{"formula": "tungsten molybdenum nitride WMo2N3", "sg": "C2/m, #12", "case": "+2% biaxial strain in the (001) plane", "xc": "DFT-PBEsol", "largest W–ligand distance in the first coordination shell [Å]": 2.176, "ε⊥ (normal to the (001) plane) [%]": -1.171}
{"formula": "WPO5", "sg": "Pnma, #62", "case": "-0.5% biaxial strain in the (001) plane", "xc": "DFT-PBEsol", "largest W–ligand distance in the first coordination shell [Å]": 2.007, "ε⊥ (normal to the (001) plane) [%]": 0.617}
{"formula": "intermetallic W3Mo2", "sg": "C2/m, #12", "case": "+1.6% biaxial strain in the (001) plane", "xc": "DFT-r2SCAN", "largest W–ligand distance in the first coordination shell [Å]": 2.781, "ε⊥ (normal to the (001) plane) [%]": -1.204}
{"formula": "tantalum tungsten nitride TaW5N6", "sg": "Pm, #6", "case": "-0.8% biaxial strain in the (001) plane", "xc": "DFT-r2SCAN", "largest W–ligand distance in the first coordination shell [Å]": 2.247, "ε⊥ (normal to the (001) plane) [%]": 0.773}
{"formula": "WRuP2", "sg": "Pmn21", "xc": "DFT-PBEsol", "largest W–ligand distance in the first coordination shell [Å]": 2.470}
{"formula": "hafnium tungsten oxide HfWO5", "sg": "Pmn2_1, #31", "case": "+1% biaxial strain in the (010) plane", "xc": "DFT (LDA)", "largest W–ligand distance in the first coordination shell [Å]": 2.058, "ε⊥ (normal to the (010) plane) [%]": -0.480}
{"formula": "NbWN2Cl2", "sg": "Cm, #8", "case": "+2.4% biaxial strain in the (100) plane", "xc": "PBE+D3(BJ)", "largest W–ligand distance in the first coordination shell [Å]": 1.988, "ε⊥ (normal to the (100) plane) [%]": 0.220}
{"formula": "Ta5WC6", "sg": "Cmmm", "case": "-0.5% uniaxial strain along [001]", "xc": "DFT-PBE", "largest W–ligand distance in the first coordination shell [Å]": 2.237, "strain averaged over the two transverse directions [%]": 0.058}
{"formula": "Ti2VWSi8", "sg": "C222", "case": "-2% biaxial strain in the (001) plane", "xc": "DFT-r2SCAN", "largest W–ligand distance in the first coordination shell [Å]": 2.730, "ε⊥ (normal to the (001) plane) [%]": 0.723}
{"formula": "W2MoGe3Si3", "sg": "Cm, #8", "case": "+1.5% uniaxial strain along [001]", "xc": "DFT-PBEsol", "largest W–ligand distance in the first coordination shell [Å]": 2.752, "strain averaged over the two transverse directions [%]": -0.220}
{"formula": "W2Mo2SeTe7", "sg": "Pm, #6", "case": "+2% biaxial strain in the (001) plane", "xc": "PBE+D3(BJ)", "largest W–ligand distance in the first coordination shell [Å]": 2.909, "ε⊥ (normal to the (001) plane) [%]": -2.216}
{"formula": "TaW7", "sg": "C2/m", "case": "-1.5% biaxial strain in the (001) plane", "xc": "DFT-PBEsol", "largest W–ligand distance in the first coordination shell [Å]": 2.783, "ε⊥ (normal to the (001) plane) [%]": 1.450}
{"formula": "tungsten molybdenum nitride WMoN2", "sg": "Pmc2_1, #26", "case": "-1.6% biaxial strain in the (010) plane", "xc": "DFT-PBEsol", "largest W–ligand distance in the first coordination shell [Å]": 2.171, "ε⊥ (normal to the (010) plane) [%]": 1.505}
{"formula": "WCS", "sg": "C2/m, #12", "case": "at 7.5 GPa", "xc": "DFT-r2SCAN", "largest W–ligand distance in the first coordination shell [Å]": 2.176, "volumetric change [%]": -2.933}
{"formula": "WGeSi", "sg": "Cm", "case": "-0.8% uniaxial strain along [001]", "xc": "DFT-PBEsol", "largest W–ligand distance in the first coordination shell [Å]": 2.706, "strain averaged over the two transverse directions [%]": 0.153}
{"formula": "WMoSSe3", "sg": "Pmn2_1, #31", "case": "+0.5% biaxial strain in the (010) plane", "xc": "PBE+D3(BJ)", "largest W–ligand distance in the first coordination shell [Å]": 2.533, "ε⊥ (normal to the (010) plane) [%]": -0.191}
{"formula": "tantalum tungsten molybdenum selenide TaWMo2Se8", "sg": "Pmm2, #25", "xc": "PBE+D3(BJ)", "largest W–ligand distance in the first coordination shell [Å]": 2.540}
{"formula": "niobium tungsten molybdenum selenide NbW2MoSe8", "sg": "Pmm2, #25", "xc": "r2SCAN+D3(BJ)", "largest W–ligand distance in the first coordination shell [Å]": 2.544}
{"formula": "WTeMo2O12", "sg": "Cm, #8", "case": "-0.5% biaxial strain in the (001) plane", "xc": "DFT-PBEsol", "largest W–ligand distance in the first coordination shell [Å]": 2.103, "ε⊥ (normal to the (001) plane) [%]": 0.301}
{"formula": "W2MoReS8", "sg": "Imm2", "case": "-3.6% uniaxial strain along [100]", "xc": "PBE+D3(BJ)", "largest W–ligand distance in the first coordination shell [Å]": 2.419, "strain averaged over the two transverse directions [%]": 0.747}
{"formula": "WMo2ReSe8", "sg": "Pmm2", "case": "-2% biaxial strain in the (010) plane", "xc": "PBE+D3(BJ)", "largest W–ligand distance in the first coordination shell [Å]": 2.519, "ε⊥ (normal to the (010) plane) [%]": 1.016}
{"formula": "WRe3O12", "sg": "Pmm2", "case": "+0.8% uniaxial strain along [100]", "xc": "rVV10", "largest W–ligand distance in the first coordination shell [Å]": 1.989, "strain averaged over the two transverse directions [%]": -0.367}
{"formula": "intermetallic Al2WMo", "sg": "C2/m, #12", "case": "-1% biaxial strain in the (001) plane", "xc": "DFT-r2SCAN", "largest W–ligand distance in the first coordination shell [Å]": 3.288, "ε⊥ (normal to the (001) plane) [%]": 0.600}
{"formula": "W3O5Se4", "sg": "Amm2, #38", "case": "at 1 GPa", "xc": "rev-vdW-DF2", "largest W–ligand distance in the first coordination shell [Å]": 1.947, "volumetric change [%]": -3.006}
{"formula": "intermetallic W2RhCo5", "sg": "Amm2, #38", "case": "+2% biaxial strain in the (100) plane", "xc": "DFT-PBEsol", "largest W–ligand distance in the first coordination shell [Å]": 2.715, "ε⊥ (normal to the (100) plane) [%]": -1.292}
{"formula": "W2MoO9", "sg": "Cmmm", "case": "-0.75% uniaxial strain along [010]", "xc": "DFT-PBEsol", "largest W–ligand distance in the first coordination shell [Å]": 1.910, "strain averaged over the two transverse directions [%]": 0.105}
{"formula": "tungsten titanium germanide WTiGe2", "sg": "Pmm2, #25", "case": "-0.75% uniaxial strain along [001]", "xc": "DFT-r2SCAN", "largest W–ligand distance in the first coordination shell [Å]": 3.136, "strain averaged over the two transverse directions [%]": 0.225}
{"formula": "tungsten molybdenum silicide W3MoSi8", "sg": "P2/m, #10", "case": "+0.8% uniaxial strain along [001]", "xc": "DFT-PBEsol", "largest W–ligand distance in the first coordination shell [Å]": 2.631, "strain averaged over the two transverse directions [%]": -0.120}
{"formula": "intermetallic W2Ag", "sg": "Fmmm, #69", "case": "-1.5% uniaxial strain along [100]", "xc": "DFT-PBE", "largest W–ligand distance in the first coordination shell [Å]": 3.303, "strain averaged over the two transverse directions [%]": 0.677}
{"formula": "tungsten molybdenum sulfide WMoS4", "sg": "C2/m, #12", "case": "at 6 GPa", "xc": "PBE+D3(BJ)", "largest W–ligand distance in the first coordination shell [Å]": 2.388, "volumetric change [%]": -7.806}
{"formula": "intermetallic Nb3W4Mo", "sg": "Cmm2, #35", "case": "+2% biaxial strain in the (001) plane", "xc": "DFT-PBE", "largest W–ligand distance in the first coordination shell [Å]": 3.276, "ε⊥ (normal to the (001) plane) [%]": -1.976}
{"formula": "NbWMo6", "sg": "Pmmm", "xc": "DFT-PBE", "largest W–ligand distance in the first coordination shell [Å]": 2.757}